Computed values

| formula | symmetry | theory | Cs–neighbour distance averaged over the 7 closest atoms [Å] |
|---|---|---|---|
| Cs3KP2O6F2 | Pmn21 | r2SCAN | 3.148 |